H3PO4 attack on an YCl2(H2O)-OY(OH)2(H2O) cluster representing Y2O3 with Y–O bond rupture in aqueous medium, 3 additional explicit water molecules, 1 M etchant, pathway in which the metal first binds the incoming group | ωB97M-V/SMD//B3LYP-D4 (remark: this method missed its lab check; the change with temperature is unreliable; the metal has fewer neighbors than in many solids, so may react far more easily than its film; the metal may hold too few waters; ωB97M-V's barriers on metals are below measured ones; forms with a further bridge, which can be much lower, were left out) | largest free energy barrier at 80 °C measured from the reactants or any preceding minimum: 48.7 kJ mol⁻¹ | log10(k_Eyring/s⁻¹) per bond at 80 °C with 1 mol/L etchant: 5.7 | largest free energy barrier at 160 °C measured from the reactants or any preceding minimum: 49.5 kJ mol⁻¹ | log10(k_Eyring/s⁻¹) per bond at 160 °C with 1 mol/L etchant: 7.0